According to r2SCAN+rVV10, against HSE06's band edges, tellurium-site bismuth (Bi_Te) in Mg₅Te₄Se (P3m1, trigonal) has a defect donor level below the conduction band edge of 2.32 eV, an acceptor level position above E_v of 1.35 eV and an ionisation energy of the defect's deepest level with respect to the closer band edge of 1.35 eV.

At the r²SCAN level, the bismuth magnesium oxide BiMg₂O₄ (P222₁, orthorhombic) shows an average volume per atom of 13 Å³/atom.

At the r2SCAN+rVV10 level, the (011̄8) surface plane of AlZnSbS (R3m, rhombohedral) shows a surface formation energy of 0.6 J m-2.

At the r²SCAN level, the (100) surface plane of antiperovskite InSc₃N (remark: on the Sc2N side of (100), next to Sc) shows a r2SCAN dissociative adsorption energy of H₂O (adjacent fragments) of -3.08 eV.

According to r²SCAN, the (010) surface plane of CdCuAgSiS₄ (Pc, monoclinic) has an E_vac − E_VBM of 5.5 eV.

At the the study of doping limits (r2SCAN+rVV10, against HSE06's band edges) level, the gallium telluride GaTe (R3m, rhombohedral) shows a p-type doping limit above the VBM of -1.37 eV.

According to r²SCAN, Ti3PbC2 (P63/mmc) has a net spin moment of 0.0 μ_B/atom.

At the the study of doping limits (r2SCAN, against HSE06's band edges) level, B₂AsP (I4̄2d, tetragonal) shows an n-type doping limit below the CBM of -0.34 eV, a p-type doping limit above the VBM of -0.95 eV and a lower of the n-type and p-type doping limits of -0.95 eV.

According to r²SCAN, the (110) surface of Cu2CdSnTe4 (I-42m) (remark: may be polar) has a surface formation energy of 0.4 J m-2.

According to r²SCAN, Ca₆Pt₅ intermetallic (C2/m, monoclinic) has an E_form of -0.9 eV per atom.

According to DD-r2SCANH with spin-orbit coupling, K2UTeO7 (P21/c) has a calculated E_gap of 5.2 eV.

According to r²SCAN, KNaMg3O4 (Cm) has a G-modulus of 39 GPa and a Young's modulus of 101 GPa.